| Crystal | Space group | System | Functional | E_ads(H) on an anion [eV] |
|---|---|---|---|---|
| PdCrTiO6 | P42nm | (110) surface | r²SCAN+U | -2.07 |